Simulation summary

an As dangling bond (backed by one As, one Ga and one In) with O in place of the As near the interface of Al2O3 on As-terminated In0.5Ga0.5As(001), 0.9 Å into the In0.5Ga0.5As from interface 1, the upper As-terminated (001) face of In0.5Ga0.5As against Al2O3 / HISS (remark: one site in one model; shallow levels aren't counted; includes a wider rearrangement of the stack) / stable charge state q at E$_F$ = E$_V$ (In$_{0.5}$Ga$_{0.5}$As): 1 e / equilibrium charge state with E$_F$ at the conduction band edge of In$_{0.5}$Ga$_{0.5}$As: -2 e